LDA on r2SCAN+rVV10 geometries run on short-circuited TiN(111)/Hf0.5Zr0.5O2(001)/TiN(111) capacitor with a polar Pca2_1 film and Ti-terminated electrodes, 8 cation planes thick, ordered alloy, rock-salt TiN strained to fit the film, abrupt single-domain model, polarization counted from cubic fluorite, with 1 O added for each outermost cation at its top interface (remark: not checked against measurements; a band edge is near the Fermi level in r2SCAN+rVV10, so carriers may spill into the film; electrons in the film probably pin an interface's barrier; such voltages were far off in lab checks, mostly with the wrong sign) finished: built-in bias Vbi (TE minus BE electron barrier, D = 0) = 0.37 V